DFT results

crystal  space group  case  method  cRPA Hubbard U for the frontier d bands [eV]  Hund's exchange J_H of the frontier d bands from constrained RPA [eV]  frontier d-band interaction-to-bandwidth ratio U/W (cRPA)  energy cost of moving an electron between two ions divided by the hopping broadening of its orbitals
chromium titanium oxide (CrTiO4)  I41md, no. 109  bands: r2scan  constrained RPA (on r2SCAN's bands without spin)  2.4  0.39  1.76  1.04
potassium chromium fluoride (KCrF6)  R-3, no. 148  bands: r2scan  constrained RPA (on r2SCAN's bands without spin)  5.8  0.44  23.34  19.14